Rb₂CdO₂ [Pbcn, #60]
functional: Boltzmann equation in r2SCAN
fractional contribution of intermode tunnelling to κ_ph at T = 300 K from the phonon Boltzmann equation in r2SCAN: 21.00 %
max/min LTC anisotropy at 300 K (DFT-r2SCAN + BTE): 1.71
worst-direction phonon thermal conductivity k_ph at 300 K (Boltzmann transport, r2SCAN): 0.93 W/(m K)
mean relative spectral width of the phonon modes at 300 K from Boltzmann transport theory at the r²SCAN level: 5.40 %
Tr(κ_L)/3 at 300 K from DFT (r2SCAN) and the Boltzmann transport equation: 1.21 W/(m K)
r²SCAN κ_l,avg at T = 300 K and grain size d = 20 nm: 0.84 W/(m K)

CdSiN2 [Pna21]
functional: Boltzmann equation in r2SCAN
fractional contribution of intermode tunnelling to κ_ph at T = 300 K from the phonon Boltzmann equation in r2SCAN: 1.03 %
max/min LTC anisotropy at 300 K (DFT-r2SCAN + BTE): 1.20
worst-direction phonon thermal conductivity k_ph at 300 K (Boltzmann transport, r2SCAN): 24.00 W/(m K)
mean relative spectral width of the phonon modes at 300 K from Boltzmann transport theory at the r²SCAN level: 0.85 %
Tr(κ_L)/3 at 300 K from DFT (r2SCAN) and the Boltzmann transport equation: 26.56 W/(m K)

CaSn4Te5 [I4/mmm]
functional: Boltzmann equation in r2SCAN+rVV10
fractional contribution of intermode tunnelling to κ_ph at T = 300 K from the phonon Boltzmann equation in r2SCAN: 19.38 %
max/min LTC anisotropy at 300 K (DFT-r2SCAN + BTE): 2.06
worst-direction phonon thermal conductivity k_ph at 300 K (Boltzmann transport, r2SCAN): 0.84 W/(m K)
mean relative spectral width of the phonon modes at 300 K from Boltzmann transport theory at the r²SCAN level: 6.56 %
Tr(κ_L)/3 at 300 K from DFT (r2SCAN) and the Boltzmann transport equation: 1.43 W/(m K)

beta-NaFeO2-type LiGaSe₂
functional: Boltzmann equation in r2SCAN+rVV10
fractional contribution of intermode tunnelling to κ_ph at T = 300 K from the phonon Boltzmann equation in r2SCAN: 1.30 %
max/min LTC anisotropy at 300 K (DFT-r2SCAN + BTE): 1.19
worst-direction phonon thermal conductivity k_ph at 300 K (Boltzmann transport, r2SCAN): 6.88 W/(m K)
mean relative spectral width of the phonon modes at 300 K from Boltzmann transport theory at the r²SCAN level: 0.99 %
Tr(κ_L)/3 at 300 K from DFT (r2SCAN) and the Boltzmann transport equation: 7.45 W/(m K)